{"compound": "4H-SiC", "system": "carbon-site chlorine, on the 2b site with 4 Si neighbours at a mean 1.88 Å", "method": "DD-RSH-CAM", "remark": "this charge state isn't settled", "distance between Cl and its nearest neighbor Si in the -1 charge state [angstrom]": 2.19, "chlorine displacement from the lattice site in the -1 charge state [angstrom]": 0.02}